Calculated properties

1. SrMgGe [Pnma]: r2SCAN+rVV10, averaged at 300 K average hole effective mass 0.41 m_e